r²SCAN-D4//ωB97X-D3(BJ) gives the gas-phase dissociation SiCp → Si + Cp (remark: not checked against measurements) a bond dissociation energy at 0 K of 3.05 eV.
HSE06 on r²SCAN geometries gives an H atom (neighbours Zn at 1.64 Å (which has 3 O), Zn at 1.69 Å (3 O); nearest O at 2.67 and 2.79 Å) at an O vacancy holding one H (charge 0; as H on metal; the missing O was bonded to 4 Zn; nearest metals Zn at 1.7 Å, Zn at 1.8 Å, Zn at 2.3 Å, Zn at 3.2 Å and Zn at 3.4 Å) in amorphous InZnO_x (In/Zn = 1/2) (remark: not checked against measurements; a learned potential made the glass; this form is never the stable one in HSE06) an isotropic ¹H hyperfine coupling of 8.2 MHz, a principal ¹H hyperfine value (smallest in size) of 6.8 MHz, a principal ¹H hyperfine value (middle in size) of 7.3 MHz and a principal ¹H hyperfine value (largest in size) of 10.5 MHz.
r²SCAN+rVV10 gives Mg/Hf co-substituted AlN in the layered hexagonal phase, kept flat, with cation-site fractions of 4.17% and 4.17%, respectively (unstressed, disorder represented by a single Al₄₄Mg₂Hf₂N₄₈ quasirandom cell) an effective coordination number of Al of 4.7, a mean bond length of Al of 1.950 Å, an effective coordination number of Mg of 4.9, a mean bond length of Mg of 2.074 Å, an effective coordination number of Hf of 4.9 and a mean bond length of Hf of 2.072 Å.
HISS gives interstitial C in beta-Ga₂O₃ (μ_tot(q = +1) = 1 μB, μ_tot(q = 0) = 0 μB, q = +1 in a metastable atomic configuration) (remark: one charge is never the lowest (negative U); such values missed their lab check) a vertical emission energy if radiative (electron capture at charge +1) of 0.51 eV and a vertical photoionization energy (electron release from charge 0) of 3.32 eV.
r2SCAN predicts that O-site H (H_O) in an amorphous InGaZnO₄ model cooled at 3 K/ps (q = 0, d(H–In) = 1.77 Å, d_min(H···O) = 2.44 Å) (remark: a learned potential made the glass) has a Bader charge of H of -0.40 e.
PBEsol on r²SCAN+rVV10 geometries predicts that rutile TiO2 with 1 Be for Ti and 1 interstitial Be in 16 formula units (lowest arrangement found, stress-free, space group C2/m, the ideal rutile cell's axes a ≤ b) (remark: not checked against measurements; the rutile cell is partly reconstructed; the rutile cell can't hold a distortion that may lower it) has a mean Born effective charge of O along a of -2.87 e, a mean Born effective charge of O along b of -3.02 e and a mean Born effective charge of O along c of -3.48 e.
r²SCAN+rVV10 gives the band of the N-C stretch of CH3 bonded to N (mixed with the N-C stretch of CH2 bonded to C and N; skeletal bend at Hf bonded to five N; the highest in wavenumber of 3 such; one mode per cell) at the reacting site after the step N-H* + Hf(NEtMe)4 → N-Hf(NEtMe)3* + HNEtMe on AlN(101̄0) fully covered with Al–NH₂ and N–H groups (one adsorbate per top-layer Al or N) (0.9 nm² supercell) (remark: the product may have lower forms) a mean length of the stretching bonds of 1.452 Å.
optB88-vdW//rev-vdW-DF2 predicts that adsorbed Cl atom on N-precovered Rh(111), N precoverage 6.0 × 10¹⁴ cm⁻² (1.01 nm² surface supercell) (remark: the same calculation in rev-vdW-DF2 missed its lab check on clean surfaces; the layer has a lower arrangement that the search missed) has an adsorption energy (negative if bound) of -3.04 eV and a change in adsorption energy from the clean surface (positive if weaker) of 0.48 eV.
RPBE predicts that an ordered substitutional alloy with As occupying 1/8 of the Si sites in Si (Fd3̄m) (cell formula Si₇As, SG P4̄3m, charge 0, shear plane (111), shear direction [112̄], other σij = 0) has a true shear stress (at 1.4% shear strain) of 0.37 GPa, a true shear stress (at 3.5% shear strain) of 0.82 GPa, a true shear stress (at 7% shear strain) of 1.34 GPa, a true shear stress (at 10.5% shear strain) of 1.95 GPa, a true shear stress (at 14% shear strain) of 2.52 GPa and a true shear stress (at 17.5% shear strain) of 3.20 GPa.
PBEsol predicts that a rutile-type TiO₂–SiO₂ superlattice with (110) interfaces (3 and 1 cation planes in turn, stress-free, space group Pmma, the ideal rutile cell's axes a ≤ b, single domain at 0 K and fixed strain) (remark: the same calculation in r2SCAN+rVV10 missed its lab check; functionals give different space groups; undoped rutile TiO2 comes out much too soft) has a mean static permittivity of 464, a static permittivity normal to the layers of 47.2, a static permittivity along a of 62.2, a static permittivity along b of 62.2 and a static permittivity along c of 1270.
HSE06 gives an O vacancy near the interface of SiO2 on Si(110) (0.6 Å into the amorphous SiO2 from interface 2, at a site bonded to 2 Si, Fermi level at the VBM of Si, against O2 molecules) (remark: one site in one model; not checked against measurements) a formation energy (charge +1) of 6.97 eV and a formation energy (charge 0) of 4.43 eV.
DD-PBE0 on HSE06 geometries gives a vacancy of O in ZrSiO4 (I41/amd) (charge -1, spin 1/2, about Cs symmetry, nucleus: O with 1 Si at 1.63 Å and 2 Zr at 2.14 to 2.26 Å, 3.98 Å from the atom with the most spin, mean of 2 alike) an isotropic ¹⁷O hyperfine coupling a of -5.54 MHz, an axial ¹⁷O hyperfine coupling b (A∥ = a + 2b) of -0.70 MHz and a net spin on the atom (in its Voronoi cell) of 0.011 electrons.